DFT results

ωB97M-V/SMD//B3LYP-D4 with 12 explicit outer waters plus a DLPNO-CCSD(T) correction found without them run on complexation equilibrium [AuCl(H2O)3]²⁺ + Cl⁻ ⇌ [AuCl2(H2O)2]⁺ + H2O in water (remark: the same calculation in ωB97M-V/SMD missed its lab check; the method's mean absolute error on like measurements is 2.3 log units) finished: log10 of the complex formation constant at 25 °C = 10.1
rev-vdW-DF2//r²SCAN+rVV10 run on Br/Ru(0001) with 1.3 Br atoms nm⁻² adsorbed on the originally clean surface, removal of one surface atom as Ru(g), 0.76 nm² cell (remark: not checked against measurements; an upper bound) finished: ΔE_rem (minimum over sites found, any ligands supplied by the surface) = 8.74 eV
HSE06-D3(BJ)//r²SCAN+rVV10 run on amorphous Al2O3 with 7.2×10¹⁴ OH/cm², reaction O-H* + Ru(PhEt)(Et-chd) → O-Ru(PhEt)(Et-chd·H)* (Ru(PhEt)(Et-chd) = (1-ethyl-1,4-cyclohexadiene)(ethylbenzene)ruthenium), 1.11 nm² cell (remark: not checked against measurements; one patch of a glass that a learned potential made; the slab has a lower form) finished: E(adsorbed products) − E(separated reactants) = -0.25 eV
PW6B95-D3(BJ)//ωB97X-D3(BJ) run on pre-reaction complex of the gas-phase silylation ScCl3 + SiH4 → Sc(SiH3)Cl2 + HCl, singlet (remark: not checked against measurements) finished: enthalpy relative to the separated reactants at 298 K = -40.4 kJ/mol
r2SCAN meta-GGA run on Σ = 19 (331)[1-10] symmetrical tilt GB in fcc Cu finished: largest cavity radius, center to nearest nucleus = 2.01 Å
PBE0-D3(BJ)//ωB97X-D3(BJ) run on gas-phase dissociative ionization e⁻ + MoMeCl2 → MoCl2⁺ + CH3 + 2 e⁻ (remark: not checked against measurements) finished: thermochemical threshold E_th(0 K) = 11.09 eV
PBE0-D3(BJ)//ωB97X-D3(BJ) run on gas-phase dissociative ionization e⁻ + BCl3(NHMe2) → BCl2(NHMe2) + Cl⁺ + 2 e⁻ (remark: not checked against measurements) finished: thermochemical threshold E_th(0 K) = 17.84 eV
r²SCAN+rVV10 run on clean Mo(110), reaction GaMe3 → GaMe2* + Me* (dissociative adsorption), 1.12 nm² cell finished: net Bader charge of the reacting Ga atom at the saddle point = 0.82 e, net Bader charge of the reacting C atom at the saddle point = -0.47 e